DFT results

pristine Cu(111), ordered monolayer of the phosphonic acid C6H7O3P (R-PO(OH)2 → RPO3* + H2, R = phenyl), 5.21 × 10¹⁴ molecules/cm², 2 per cell by BEEF-vdW on rev-vdW-DF2 geometries (remark: this kind of calculation missed its lab check; such changes were mostly too negative; includes a rearrangement of the surface; without spin, though the layer may be magnetic) => coating-induced work function change -0.68 eV